Simulation summary

substitutional N on the O site in amorphous In-Ga-O (In:Ga = 1:2), at an O site with original Ga–O bonds of 1.89 and 2.10 Å and In–O bonds of 2.21 and 2.24 Å | r²SCAN (remark: a learned potential made the glass; not checked against measurements, and a related check on crystals missed; a single hole may be bound too weakly; one site in one model) | (0/1+) level's depth below the conduction band minimum 0.50 eV | (1-/0) level's depth below the conduction band minimum 0.80 eV | (0/1+) level relative to the valence band maximum 1.22 eV | (1-/0) level relative to the valence band maximum 0.92 eV
wurtzite GaN doped with 16.7% Gd on the cation sites, single-domain (0001) epitaxial film, +3% biaxial strain, alloy modeled by one Ga40Gd8N48 SQS | LDA (remark: not checked against measurements) | piezoelectric constant e33 1.84 C/m2 | piezoelectric constant e31 -0.38 C/m2 | piezoelectric constant e15 -0.18 C/m2 | piezoelectric stress constant e31,f of a clamped thin film -1.11 C/m2
gaseous HfCl2(NEt2), name: dichloro(diethylamido)hafnium | PBE0-D3(BJ)//ωB97X-D3(BJ) (remark: not checked against measurements) | vertical ionisation energy (VIE) 6.90 eV | adiabatic ionisation energy to the rearranged cation 6.28 eV | electron affinity (vertical) 0.64 eV | AEA 0.70 eV | negative-ion vertical detachment energy 0.91 eV
P21/c monoclinic phase of ZrO2 with Y dopants on 6.25% of cation sites and Ta co-dopants on 6.25%, coherent with the (001) plane of the polar phase at 0% biaxial strain, in its own most stable orientation, one SQS supercell (Zr28Y2Ta2O64) | HSE06 on r²SCAN+rVV10 geometries (remark: not checked against measurements) | relative energy with respect to the ferroelectric Pca2_1 film -47.4 meV per formula unit
gas-phase dissociative electron attachment e⁻ + HfMeF → HfMe + F⁻ | PBE0-D3(BJ)//ωB97X-D3(BJ) (remark: not checked against measurements; the spin-orbit correction may lower a closed shell slightly too much) | minimum energy thermochemically required for the reaction at 0 K 3.46 eV
gas-phase silylation Cu(P(CH3)3)(acac) + SiH4 → Cu(P(CH3)3)(SiH3) + Hacac, Hacac: acetylacetone (enol), acac: acetylacetonate | transition-state theory with Eckart tunneling on ωB97M-V//ωB97X-D3(BJ) (remark: not checked against measurements) | log10(k∞/cm³ molecule⁻¹ s⁻¹) at 100 °C -29.5 | log10(k∞/cm³ molecule⁻¹ s⁻¹) at 200 °C -26.1 | log10(k∞/cm³ molecule⁻¹ s⁻¹) at 300 °C -23.9 | log10(k∞/cm³ molecule⁻¹ s⁻¹) at 400 °C -22.3
gas-phase AlCl(OH) fragmentation yielding AlCl and OH | ωB97M-V//ωB97X-D3(BJ) (remark: not checked against measurements) | 0 K bond dissociation energy 3.21 eV
doubly H-occupied O vacancy in a-InGaZnO4 (quench rate 270×10¹² K/s) | HISS (remark: a learned potential made the glass; not checked against measurements) | std. dev. of ΔEr per H over sites, vacancy filled from H2 gas, charge 0 when empty and 0 when filled, Fermi level at the conduction band minimum 0.28 eV | std. dev. of ΔEr per H over sites, vacancy filled from H2 gas, charge +2 when empty and 0 when filled, Fermi level at the conduction band minimum 0.47 eV
2H-tungsten disulphide (P63/mmc), chlorine-on-sulfur substitution, 2H polytype, at the measured lattice, charge +1, atom: W with 5 S at 2.39 to 2.40 Å and 1 Cl at 2.47 Å, 2.5 Å from the defect | r²SCAN ΔSCF (remark: such values missed their lab check, which had only other elements) | ΔBE(W 4f) vs. defect-free bulk 0.67 eV | W 4f initial-state CLS vs. defect-free bulk 0.71 eV | screening contribution to the W 4f binding-energy shift with respect to the pristine crystal -0.04 eV
P21/c ZrO2 with 3.12% of the cations replaced by Cd, charge-balanced by O vacancies at 1.56% site concentration, no applied stress, one SQS realization with cell contents Zr31CdO63 | r²SCAN (remark: not checked against measurements) | shortest edge length of the pseudo-cubic unit cell 5.161 Å | middle pseudocubic lattice parameter 5.227 Å | length of the longest pseudocubic cell edge 5.338 Å
Rh at an Zr site in a-Zr41Si11N48, avg. over sites | PBEsol on r²SCAN geometries (remark: not checked against measurements; a learned potential made the glass; some hops don't start from their lowest state; sites were chosen for an easy hop of the host's atom) | Em into a neighbouring V_Zr 1.24 eV
HfO2 (P21/c), baddeleyite structure, axes a < b < c, β = 100°, in compression along [001], other stresses relaxed | r²SCAN (remark: the structure may change to another form before the highest stress; past the first instability in r2SCAN) | shortest Hf–O bond length at peak stress among bonds present in the unstrained crystal 2.05 Å | maximum Hf–O bond length at peak stress (bonds as defined in the unstrained crystal) 2.30 Å | shortest O–O bond length at peak stress among bonds present in the unstrained crystal 2.65 Å | longest O–O bond length at peak stress (bonds as defined in the unstrained crystal) 2.89 Å
WOCl4 + BH3 → WH(BH2O)Cl4 (addition, gas phase) | ωB97M-V//ωB97X-D3(BJ) (remark: not checked against measurements) | relative enthalpy ΔH of the singlet TS in step 2 of 2 at 298 K (separated reactants as zero) -14.8 kJ mol⁻¹
half-monolayer (2×1) phase of O in triply coordinated sites on Mo(110), S atom (in SH; bonded to H, and to 3 Mo of the surface) of reacted H2S (split into SH (on Mo) and H (on Mo)), 0.89 nm⁻² coverage | PBEsol ΔSCF on r²SCAN+rVV10 geometries (remark: other products may be lower) | S 2p3/2 XPS peak position on a Fermi-referenced binding-energy scale calibrated with one measured line 162.22 eV
amorphous oxide of Ga and Zn in the atomic ratio 1:2, Ga atom (bonded to 4 O; 3.57 Å from the defect) at an O vacancy holding two H (charge +2; as one H on metal and a hydroxyl; the missing O was bonded to 1 Ga and 3 Zn; nearest metals Ga at 1.9 Å, Zn at 1.9 Å, Zn at 2.1 Å, Zn at 2.8 Å and Zn at 3.3 Å) | LAK on r²SCAN geometries (remark: such values missed their lab check; a learned potential made the glass) | ⁷¹Ga C_Q 19.2 MHz
a-C:H with 36 at.% H (modeled as C96H54), one Ar atom | r²SCAN on r²SCAN+rVV10 geometries (remark: not checked against measurements; the glass is a bond-switching model) | median permeation activation energy EP (5 cells, maximum along the most favorable pathway through the glass, measured from the free gas) 2.33 eV | median migration energy Em of 5 model cells (deepest site to the peak of the lowest-barrier path across the glass) 2.06 eV
amorphous 4:2:3 indium-gallium-zinc oxide, In atom (neighbours O at 2.08, 2.09, 2.17, 2.24, 2.37 and 2.40 Å; nearest metal In at 3.01 Å), quenched structure 2, no defects | HSE06 ΔSCF on r²SCAN geometries (remark: not checked against measurements; a learned potential made the glass) | EB(In 3d) − ⟨EB(In 3d, defect-free film)⟩ 0.21 eV
SF4 adsorbed on Cl-terminated Si(100)-(2×1) with one Cl per dimer atom, coverage 0.85 per nm², reacted: split into SF2 (unbound) and 2 × F (on Si), 2 S-F bonds opened | rev-vdW-DF2//r²SCAN+rVV10 (remark: not checked against measurements; other products may be lower) | adsorption energy of the reacted state relative to the gas-phase molecule (negative if exothermic) -2.35 eV
reaction Sb(SH)3(g) + e⁻ → Sb(SH)2(g) + SH⁻(g) | PBE0-D3(BJ)//ωB97X-D3(BJ) (remark: not checked against measurements) | minimum energy thermochemically required for the reaction at 0 K 0.35 eV
C at the Σ7 (321)[-111] symmetric tilt grain boundary in bcc W, one solute atom per 0.94 nm² | RPBE (remark: only its sign in r2SCAN was checked against measurements) | Rice-Wang change in cleavage work per impurity atom (negative when embrittling), impurity at its minimum-energy site on either cleaved surface 0.04 eV
second intermediate in the aqueous cleavage of the Si-O bond of Si(OH)2F-OSi(OH)3 (a cluster model of SiO2) by acetic acid, 3 further explicit waters, etchant at 1 mol/L, associative path; at this point: adduct | ωB97M-V/SMD//B3LYP-D4 | bond order (Wiberg) of the Si–O linkage to the departing fragment 0.39 | IAO charge on the central Si atom 1.94 e | net atomic charge of the leaving O from IAO population analysis -0.86 e
amorphous In-Ga-Zn oxide (In:Ga:Zn = 3:1:1), O atom (neighbours Zn at 1.94 Å (which has 4 O), In at 2.01 Å (5 O), In at 2.10 Å (6 O), Zn at 2.19 Å (4 O); 2.2 Å from the defect) at an O vacancy (charge +2; the missing O was bonded to 2 In, 1 Ga and 1 Zn; nearest metals Zn at 2.1 Å, In at 2.4 Å, Ga at 2.5 Å, In at 2.7 Å and Zn at 3.3 Å) | r²SCAN (remark: such values missed their lab check; a learned potential made the glass; includes a lasting rearrangement of the glass) | ¹⁷O quadrupolar coupling constant C_Q 2.76 MHz | asymmetry parameter η of the electric field gradient tensor 0.14
gaseous BH2I⁺, doublet, cation of: iodoborane | ωB97X-D3(BJ) | Hirshfeld charge of the boron atom 0.26 e | partial charge per H atom (Hirshfeld) 0.02 e | Hirshfeld charge of the iodine atom 0.70 e | Hirshfeld Nα − Nβ for the B atom 0.03 | Hirshfeld spin population on each H atom 0.03 | Hirshfeld Nα − Nβ for the I atom 0.91
the reaction Rh(Me-amd)* + H* → Rh* + HMe-amd* on Al/Rh-terminated RhAl(110), HMe-amd: N,N'-dimethylacetamidine, Me-amd: N,N'-dimethylacetamidinate | RPBE//rev-vdW-DF2 (remark: this method puts whole depositions too far uphill) | energy change of the surface reaction, each species adsorbed on its own 0.51 eV
single He atom on freestanding graphene with a pore formed by removing one C₆ ring and replacing the 6 edge atoms with O | HSE06-D3(BJ) on r²SCAN+rVV10 geometries (remark: r2SCAN+rVV10 missed its lab check on the few such cases measured) | adsorption energy E_ads in the physisorbed state (negative when bound) -0.025 eV
non-crystalline Al2O3 carrying 7.2 fluorine atoms per nm² of surface, O atom (bonded to 2 H, and to Al of the surface; donating an H bond to F) of intact adsorbed H2O, 0.90 nm⁻² coverage | PBEsol ΔSCF on r²SCAN+rVV10 geometries (remark: its lab check passed, but had no case like this; one small patch, and a learned potential made the glass; the surface is metastable, as it has a lower form; a bond of the surface opens) | O 1s BE (vs. E_vac of the adsorbate-free surface, one-point calibration to experiment) 541.57 eV | ΔEB(O 1s) relative to the substrate line 3.83 eV
2H-MoTe2 (space group P63/mmc) doped with 1.6×10²¹ cm⁻³ phosphorus occupying 6.25% of the tellurium sites, layered bulk, periodic dopants (q = 0), undoped r2SCAN+rVV10 cell, w/o SOC | r²SCAN on r²SCAN+rVV10 geometries (remark: not checked against measurements; its carriers are neither clearly free nor bound) | band velocity relative to the undoped band's (corrected for the array's band folding, valence band, at the level that one hole per dopant would reach) 1.03 | spectral weight retained by the unfolded valence band at the level one hole per dopant would reach 80 % | share of the band on P (valence band, at the level that one hole per dopant would reach) 1.9 % | share of the band on the replaced atom before doping (valence band, at the level that one hole per dopant would reach) 1.1 %
amorphous oxide of In and Zn in the atomic ratio 2:1, O atom (bonded to 2 In and 2 Zn; 2.86 Å from the defect) at an O vacancy holding one H (charge +1; as H on metal; the missing O was bonded to 2 In and 2 Zn; nearest metals In at 2.1 Å, Zn at 2.2 Å, Zn at 2.6 Å, In at 2.6 Å and Zn at 3.3 Å) | r²SCAN (remark: such values missed their lab check; a learned potential made the glass) | ¹⁷O quadrupolar coupling constant C_Q -1.26 MHz | asymmetry parameter η of the electric field gradient tensor 0.81
reaction CH3NH* → CH2NH* + H* on Ru/Si-terminated CsCl-type RuSi(110) | optB88-vdW//rev-vdW-DF2 (remark: the same calculation in rev-vdW-DF2 missed its lab check) | activation barrier relative to the adsorbed reactant 1.05 eV
AlN in the sodium chloride structure with Ca occupying 4.17% of the cation positions and O occupying 4.17% of the anion positions, no applied stress, one SQS realization with cell contents Al46Ca2N46O2 | r²SCAN+rVV10 | average Bader charge per Al atom 2.54 e | average Bader charge per Ca atom 1.38 e | average Bader charge per O atom -1.75 e | average Bader charge per N atom -2.52 e
otherwise H-terminated Ge(110), reaction SiCl4(g) → SiCl3* + Cl* (dissociative adsorption) at two bonded surface atoms (bare Ge and bare Ge), periodic surface cell, 1.36 nm² | r²SCAN+rVV10 | d(Si-Ge) of the new bond, product 2.42 Å | d(Cl-Ge) of the new bond, product 2.20 Å
the gas-phase reaction CH3CH2SH + SiF(OSiH3)3 → HF + Si(OSiH3)3(SCH2CH3), second reactant: a molecular model of a fluoride; surface modeled: silica | transition-state theory with Eckart tunneling on r²SCAN-D4//ωB97X-D3(BJ) (remark: not checked against measurements) | log10(k∞/cm³ molecule⁻¹ s⁻¹) at 100 °C -36.9 | log10(k∞/cm³ molecule⁻¹ s⁻¹) at 200 °C -32.6 | log10(k∞/cm³ molecule⁻¹ s⁻¹) at 300 °C -29.7 | log10(k∞/cm³ molecule⁻¹ s⁻¹) at 400 °C -27.6